First-principles data

## Ge3Si5 [R3m]
r²SCAN results
lowest optical-branch frequency at the BZ center (negative for an imaginary mode): 72.04 cm-1

## SrPdTe (strontium palladium telluride) [F4̄3m]
HSE06 results
formation energy from the elements: -1.27 eV/atom

## ordered Mg₀.₅Cd₀.₅SiSbAs [C2]
mBEEF results
electron effective mass m*: 0.12 m0

## BaGaAlTe₄ (barium gallium aluminum telluride) [P4/nbm]
r2SCAN+D3(BJ)-ATM results
remark: without LO-TO splitting
highest optical phonon frequency at Γ: 333 cm-1